| Compound | Space group | System | Method | Remark | Result |
|---|---|---|---|---|---|
| half-Heusler CePtBi(110) surface | - | 9.6-Å-thick slab | MS1 | - | magnetic moment 0.33 μB/atom |
| Ba₂Pd₄CuSn₃ | P-4m2, no. 115 | Cs dopant on a Ba site, sublattice concentration 1/8 | rev-vdW-DF2 | doubtful: it includes the strain energy of another functional's geometry | energy of substitution 2.19 eV |
| Ag₂GeSSe₂ | Cmc2₁, no. 36 | - | r2SCAN meta-GGA | - | calculated band-gap energy 0.48 eV |
| Ni₂PtF₈(001) surface | C2/m, no. 12 | 8.3-Å-thick slab | GAM | not the ground state; doubtful: it includes the strain energy of another functional's geometry | specific surface energy 0.08 J/m2 |